First-principles data

| Compound | Space group | Theory | Result |
|---|---|---|---|
| ZnBeSe2 | Pmc21 | r2SCAN | elastic stiffness C11 125 GPa; elastic stiffness C12 47.9 GPa; elastic stiffness C13 33.4 GPa; elastic stiffness C22 131 GPa; elastic stiffness C23 36.2 GPa; elastic stiffness C33 154 GPa |
| La3Mg2 | No. 139 | r2SCAN | magnetic moment 0.00 μB per atom |